First-principles data

According to transition-state theory on ωB97M-V//r2SCAN+rVV10, the reaction Ru(tmm)(CO)3 → Ru(tmm)(CO)2* + CO (Ru(tmm)(CO)3 = tricarbonyl(trimethylenemethane)ruthenium) at a full inhibitor layer of butanethiol (bound by BuSH + OH* → C4H9S* + H2O; 3.0 per nm²), less one molecule per cell, on hydroxylated monoclinic ZrO2(-111), with 4.5 bridging OH per nm² (1.33 nm² cell, gas at 10 Pa) (remark: not checked against measurements; from a constrained structure, not a true saddle; other bonds change too; the constraint may raise the top; with estimated vibrations) has a log10 of the net rate per site in s⁻¹, ignoring competing reactions (150 °C) of -10.3, a log10 of the net rate per site in s⁻¹, ignoring competing reactions (250 °C) of -8.5 and a log10 of the net rate per site in s⁻¹, ignoring competing reactions (350 °C) of -7.2.
At the transition-state theory on rev-vdW-DF2//r2SCAN+rVV10 level, the reaction Ru(EtCp)(NC4H4) → C11H12NRu* + H* (by C-H scission; Ru(EtCp)(NC4H4) = (ethylcyclopentadienyl)(pyrrolyl)ruthenium) on bare Cu(111) (0.88 nm² cell, gas at 10 Pa) (remark: this method missed its lab check on sticking probabilities; a lower, reacted state exists; assumes that the H is carried off; crowded by its periodic images; with estimated vibrations) shows a log10 of the net rate per site in s⁻¹, ignoring competing reactions (150 °C) of -5.6, a log10 of the net rate per site in s⁻¹, ignoring competing reactions (250 °C) of -4.1, a log10 of the net rate per site in s⁻¹, ignoring competing reactions (350 °C) of -3.5 and a log10 of the net rate per site in s⁻¹, ignoring competing reactions (450 °C) of -3.0.
According to transition-state theory on HSE06-D3(BJ)//r2SCAN+rVV10, the reaction O-H* + MoCl5 → O-MoCl4* + HCl at a full inhibitor layer of (dimethylamino)trimethylsilane (bound by SiMe3(NMe2) + H* → SiC3H9* + C2H7N; 2.7 per nm²), less one molecule per cell, on amorphous Al2O3 surface bearing 7.2 OH groups per nm² (A = 1.11 nm², P = 10 Pa) (remark: not checked against measurements; one patch of a glass that a learned potential made; the slab has a lower form; with estimated vibrations) has a log10 of the net rate per site in s⁻¹, ignoring competing reactions (250 °C) of 4.1, a log10 of the net rate per site in s⁻¹, ignoring competing reactions (400 °C) of 4.1 and a log10 of the net rate per site in s⁻¹, ignoring competing reactions (550 °C) of 4.0.
At the transition-state theory on r2SCAN+rVV10 level, the reaction O-H* + HfI4 → O-HfI3* + HI on amorphous WO3, OH coverage 4.1 nm⁻² (native WOx model) (A = 1.46 nm², P = 10 Pa) (remark: this method missed its lab check on sticking probabilities; one patch of a glass that a learned potential made) shows a log10 of the net rate per site in s⁻¹, ignoring competing reactions (150 °C) of 4.0, a log10 of the net rate per site in s⁻¹, ignoring competing reactions (250 °C) of 3.9, a log10 of the net rate per site in s⁻¹, ignoring competing reactions (350 °C) of 3.5 and a log10 of the net rate per site in s⁻¹, ignoring competing reactions (450 °C) of 3.0.
At the transition-state theory on optB88-vdW//r2SCAN+rVV10 level, the reaction O-H* + Ru(acac)2(CO)2 → O-Ru(acac)(CO)2* + Hacac (Ru(acac)2(CO)2 = bis(acetylacetonato)dicarbonylruthenium) on amorphous SiO2 surface bearing 4.1 OH groups per nm² (A = 1.45 nm², P = 10 Pa) (remark: r2SCAN+rVV10 missed its lab check on sticking probabilities; an approximate top, which may be no true saddle; crowded by its periodic images; one patch of a glass that a learned potential made; the product can fall back, so it assumes a further step that takes 1 s; the saddle may be that of another motion; the slab has a lower form) shows a log10 of the net rate per site in s⁻¹, ignoring competing reactions (150 °C) of -4.5, a log10 of the net rate per site in s⁻¹, ignoring competing reactions (250 °C) of -5.7, a log10 of the net rate per site in s⁻¹, ignoring competing reactions (350 °C) of -4.7 and a log10 of the net rate per site in s⁻¹, ignoring competing reactions (450 °C) of -3.9.
At the transition-state theory on optB88-vdW//r2SCAN+rVV10 level, the reaction HfCp2Cl2 → C10H9Cl2Hf* + H* (by C-H scission; HfCp2Cl2 = dichlorobis(cyclopentadienyl)hafnium) at a full inhibitor layer of acetic acid (bound by AcOH → C2H3O2* + ½ H2; 7.4 per nm²) on bare W(110) (1.48 nm² cell, gas at 10 Pa) (remark: not checked against measurements; from a constrained structure, not a true saddle; the final products' energy is unknown; the inhibitors move aside, over an unknown barrier; with estimated vibrations) shows a log10 of the net rate per site in s⁻¹, ignoring competing reactions (150 °C) of -69.4, a log10 of the net rate per site in s⁻¹, ignoring competing reactions (250 °C) of -56.5 and a log10 of the net rate per site in s⁻¹, ignoring competing reactions (350 °C) of -47.7.
According to transition-state theory on HSE06-D3(BJ)//r2SCAN+rVV10, the reaction [C6H5N]H* + Hf(NEtMe)4 → [C6H5N]Hf(NEtMe)3* + HNEtMe (Hf(NEtMe)4 = tetrakis(ethylmethylamido)hafnium) at a full inhibitor layer of aniline (bound by aniline + OH* → C6H6N* + H2O; 4.2 per nm²) on amorphous HfO2 surface bearing 6.7 OH groups per nm² (A = 1.19 nm², P = 10 Pa) (remark: not checked against measurements; a higher saddle may lie on the way; an unconfirmed saddle; crowded by its periodic images; one patch of a glass that a learned potential made; with estimated vibrations) has a log10 of the net rate per site in s⁻¹, ignoring competing reactions (150 °C) of -28.8, a log10 of the net rate per site in s⁻¹, ignoring competing reactions (250 °C) of -24.6 and a log10 of the net rate per site in s⁻¹, ignoring competing reactions (350 °C) of -21.7.
According to transition-state theory on ωB97M-V//r2SCAN+rVV10, the reaction Ru(CO)3(tmm·H)* + H2 → RuH(CO)3(tmm·H)* + H* (with that H on an atom that held the fragment) on β-Si3N4(0001) with 6.0 OH and 6.0 NH per nm², carrying the product of O-H* + Ru(tmm)(CO)3 → O-Ru(CO)3(tmm·H)* (A = 1.50 nm², P = 10 Pa) (remark: not checked against measurements; the product can fall back, so it assumes a further step that takes 1 s; the slab has a lower form; with estimated vibrations) has a log10 of the net rate per site in s⁻¹, ignoring competing reactions (150 °C) of -9.0, a log10 of the net rate per site in s⁻¹, ignoring competing reactions (250 °C) of -8.9, a log10 of the net rate per site in s⁻¹, ignoring competing reactions (350 °C) of -8.8 and a log10 of the net rate per site in s⁻¹, ignoring competing reactions (450 °C) of -8.7.
According to transition-state theory on rev-vdW-DF2//r2SCAN+rVV10, the reaction BuSH → SBu* + H* (by S-H scission; BuSH = butanethiol) on Cu2O(100) with bridging OH at an areal density of 5.6/nm², standing in for copper's native oxide (A = 1.43 nm², P = 10 Pa) (remark: this method missed its lab check on sticking probabilities; the product can fall back, so it assumes a further step that takes 1 s; with estimated vibrations) has a log10 of the net rate per site in s⁻¹, ignoring competing reactions (150 °C) of -0.4, a log10 of the net rate per site in s⁻¹, ignoring competing reactions (250 °C) of -0.5, a log10 of the net rate per site in s⁻¹, ignoring competing reactions (350 °C) of -1.2 and a log10 of the net rate per site in s⁻¹, ignoring competing reactions (450 °C) of -2.8.
According to transition-state theory on rev-vdW-DF2//r2SCAN+rVV10, the reaction SiMe3(NMe2) → C5H14NSi* + H* (by C-H scission, on the surface's metal atoms; SiMe3(NMe2) = (dimethylamino)trimethylsilane) on bare TiN(100) slab (A = 1.16 nm², P = 10 Pa) (remark: this method missed its lab check on sticking probabilities; assumes that the H is carried off) has a log10 of the net rate per site in s⁻¹, ignoring competing reactions (150 °C) of -8.8, a log10 of the net rate per site in s⁻¹, ignoring competing reactions (250 °C) of -7.7, a log10 of the net rate per site in s⁻¹, ignoring competing reactions (350 °C) of -6.9 and a log10 of the net rate per site in s⁻¹, ignoring competing reactions (450 °C) of -6.3.
At the transition-state theory on rev-vdW-DF2//r2SCAN+rVV10 level, the reaction O-H* + MoOCl4 → O-MoOCl3* + HCl on OH-terminated 4H-SiC(0001) (one OH per surface Si atom) (A = 0.98 nm², P = 10 Pa) (remark: this method missed its lab check on sticking probabilities; a higher saddle may lie on the way; an electron probably moves on adsorption; on the hexagonally stacked one of this polytype's two terraces) shows a log10 of the net rate per site in s⁻¹, ignoring competing reactions (150 °C) of -9.5, a log10 of the net rate per site in s⁻¹, ignoring competing reactions (250 °C) of -8.0, a log10 of the net rate per site in s⁻¹, ignoring competing reactions (350 °C) of -6.9 and a log10 of the net rate per site in s⁻¹, ignoring competing reactions (450 °C) of -6.2.
According to transition-state theory on optB88-vdW//r2SCAN+rVV10, the reaction Ru(tmm)(CO)3 → Ru(tmm)(CO)2* + CO* (Ru(tmm)(CO)3 = tricarbonyl(trimethylenemethane)ruthenium) at a full inhibitor layer of benzotriazole (bound by benzotriazole → C6H5N3*; 1.9 per nm²), less one molecule per cell, on clean Ru(0001) surface (A = 1.57 nm², P = 10 Pa) (remark: not checked against measurements; the product can fall back, so it assumes a further step that takes 1 s; with estimated vibrations) has a log10 of the net rate per site in s⁻¹, ignoring competing reactions (150 °C) of 3.2, a log10 of the net rate per site in s⁻¹, ignoring competing reactions (250 °C) of 2.6 and a log10 of the net rate per site in s⁻¹, ignoring competing reactions (350 °C) of 2.2.
At the transition-state theory on optB88-vdW//r2SCAN+rVV10 level, the reaction AcOH → C2H3O2* + H* (by C-H scission; AcOH = acetic acid) on clean Mo(110) surface (A = 1.12 nm², P = 10 Pa) (remark: r2SCAN+rVV10 missed its lab check on sticking probabilities; assumes that the H is carried off; the adsorbed molecule has a nearly broken bond; with estimated vibrations) shows a log10 of the net rate per site in s⁻¹, ignoring competing reactions (150 °C) of 4.4, a log10 of the net rate per site in s⁻¹, ignoring competing reactions (250 °C) of 4.5, a log10 of the net rate per site in s⁻¹, ignoring competing reactions (350 °C) of 4.4 and a log10 of the net rate per site in s⁻¹, ignoring competing reactions (450 °C) of 4.4.
According to transition-state theory on rev-vdW-DF2//r2SCAN+rVV10, the reaction [C4H9S]* + Ru(tmm)(CO)3 → [C4H9S]Ru(tmm)(CO)2* + CO (Ru(tmm)(CO)3 = tricarbonyl(trimethylenemethane)ruthenium) at a full inhibitor layer of butanethiol (bound by BuSH → C4H9S* + H*; 5.1 per nm²), less one molecule per cell, on clean (001) surface of C54-type TiSi2 (A = 1.57 nm², P = 10 Pa) (remark: not checked against measurements; a higher saddle may lie on the way; an unconfirmed saddle; other bonds change too; the slab has a lower form; with estimated vibrations) has a log10 of the net rate per site in s⁻¹, ignoring competing reactions (150 °C) of -20.6, a log10 of the net rate per site in s⁻¹, ignoring competing reactions (250 °C) of -17.1 and a log10 of the net rate per site in s⁻¹, ignoring competing reactions (350 °C) of -14.7.
According to transition-state theory on ωB97M-V//r2SCAN+rVV10, the reaction MoOCl3* + H2 → MoHOCl2* + HCl on AlN(0001) with its topmost Al atoms 75% NH2-capped and 25% NH3-capped, following MoOCl4 chemisorption via N-H* + MoOCl4 → N-MoOCl3* + HCl (A = 1.00 nm², P = 10 Pa) (remark: not checked against measurements; the polar slab has an unscreened field; the precursor's own reaction is doubtful; the reference surface relaxed to a lower form) has a log10 of the net rate per site in s⁻¹, ignoring competing reactions (150 °C) of -11.1, a log10 of the net rate per site in s⁻¹, ignoring competing reactions (250 °C) of -8.5, a log10 of the net rate per site in s⁻¹, ignoring competing reactions (350 °C) of -6.7 and a log10 of the net rate per site in s⁻¹, ignoring competing reactions (450 °C) of -5.4.
According to transition-state theory on optB88-vdW//r2SCAN+rVV10, the reaction GeH4 → GeH3* + H* on bare Ge(100) in the p(2×2) buckled-dimer reconstruction (A = 1.28 nm², P = 10 Pa) (remark: r2SCAN+rVV10 missed its lab check on sticking probabilities; a by-product's leaving isn't counted; a lower path may exist; the product can fall back, so it assumes a further step that takes 1 s) has a log10 of the net rate per site in s⁻¹, ignoring competing reactions (150 °C) of -1.4, a log10 of the net rate per site in s⁻¹, ignoring competing reactions (250 °C) of -0.8, a log10 of the net rate per site in s⁻¹, ignoring competing reactions (350 °C) of -1.6 and a log10 of the net rate per site in s⁻¹, ignoring competing reactions (450 °C) of -2.8.